Computed values

At the HSE06 level, H_O in CaO6TeZr [P312] (on 1 of 18 sublattice sites) shows a unit-cell parameter a of 5.413 angstrom, a lattice parameter c of 4.972 angstrom, an average distance from the dopant site to its 2 nearest neighbors of 2.122 angstrom and a lattice volume change on a per-atom basis of 1.283 %.
According to PBEsol, Pd substituting for Ni in Ca3NiGa3 [P-1] (1 in 4) has a unit-cell parameter a of 4.160 angstrom, a b-axis length of 5.861 angstrom, a lattice parameter c of 14.00 angstrom, an average distance from the dopant site to its 4 nearest neighbors of 2.547 angstrom and a lattice volume change on a per-atom basis of 1.009 %.
At the HSE06 level, Al_W in Ba3O9W2 [R-3c] (on 1 of 4 sublattice sites) shows a unit-cell parameter a of 10.22 angstrom, a lattice parameter c of 13.83 angstrom, an average distance from the dopant site to its 3 nearest neighbors of 1.844 angstrom and a lattice volume change on a per-atom basis of -0.642 %.
At the r2SCAN level, Sn_Ge (site 1 of 2) in BiGe5La8 [I-4] (on 1 of 10 sublattice sites) shows a unit-cell parameter a of 9.541 angstrom, a lattice parameter c of 9.483 angstrom, an average distance from the dopant site to its 8 nearest neighbors of 3.340 angstrom and a lattice volume change on a per-atom basis of 1.320 %.
According to r2SCAN, Ga_Ti (next to 1 S and 5 Se) in a sheet of Hf3S4Se6Ti2 (on 1 of 4 sublattice sites) has a unit-cell parameter a of 3.632 angstrom, a b-axis length of 15.94 angstrom, a vertical distance between the top and bottom atoms of 3.427 angstrom and a ΔA_atom/A_atom of 0.168 %.
At the r2SCAN level, Al_Sn in CdMg3O8Sn2 [C2/m] (on 1 of 4 sublattice sites) shows a unit-cell parameter a of 10.58 angstrom, a b-axis length of 6.156 angstrom, a lattice parameter c of 6.091 angstrom, an average distance from the dopant site to its 6 nearest neighbors of 1.970 angstrom and a lattice volume change on a per-atom basis of -3.467 %.
According to r2SCAN, Cu_Al in MoSi2-type AlAu2 (on 1 of 9 sublattice sites) has a unit-cell parameter a of 3.288 angstrom, an average distance from the dopant site to its 14 nearest neighbors of 2.922 angstrom and a lattice volume change on a per-atom basis of -0.531 %.
According to r2SCAN, Nb substituting for Si in C40 CrSi2 [P6222] (1 in 18) has a unit-cell parameter a of 4.409 angstrom, a lattice parameter c of 6.390 angstrom, an average distance from the dopant site to its 10 nearest neighbors of 2.587 angstrom and a lattice volume change on a per-atom basis of 3.168 %.
At the rVV10 level, TiTaSnTe6 [P1] shows a unit-cell parameter a of 3.893 angstrom, a b-axis length of 6.494 angstrom, a lattice parameter c of 11.06 angstrom, a ρ of 6.718 g/cc, an average distance from each atom to its closest neighbor of 2.821 angstrom and a mean Ti–neighbor distance (6 nearest neighbors) of 2.812 angstrom.
According to r2SCAN, TiW7 [P-4m2] has a unit-cell parameter a of 5.064 angstrom and a lattice parameter c of 5.022 angstrom.
According to PBEsol, Ga_B in BFeNi [Pnma] (with 12.5% gallium) has a unit-cell parameter a of 5.472 angstrom, a b-axis length of 3.141 angstrom, a lattice parameter c of 6.422 angstrom, an average distance from the dopant site to its 9 nearest neighbors of 2.349 angstrom and a lattice volume change on a per-atom basis of 4.743 %.
At the PBEsol level, Pb7SSe2Te4 [P1] shows a unit-cell parameter a of 4.437 angstrom, a b-axis length of 9.916 angstrom and a lattice parameter c of 10.81 angstrom.
According to r2SCAN, AuRh2Y2 [P4/mbm] has a unit-cell parameter a of 7.236 angstrom, a lattice parameter c of 3.844 angstrom, a ρ of 9.581 g/cc, an average distance from each atom to its closest neighbor of 2.752 angstrom and a minimum atomic pair distance r_min of 2.697 angstrom.
At the r2SCAN level, Ag2AuCa4 [R-3m] shows a unit-cell parameter a of 5.164 angstrom and a lattice parameter c of 25.33 angstrom.
At the r2SCAN level, IrGeSe [P-1] shows a unit-cell parameter a of 6.150 angstrom, a b-axis length of 6.156 angstrom and a lattice parameter c of 6.262 angstrom.
According to PBEsol, Mo_V (site 2 of 2) in B6NbV4 [Cmmm] (on 1 of 16 sublattice sites) has a unit-cell parameter a of 3.002 angstrom, a b-axis length of 21.36 angstrom, a lattice parameter c of 3.095 angstrom, an average distance from the dopant site to its 7 nearest neighbors of 2.294 angstrom and a lattice volume change on a per-atom basis of 0.658 %.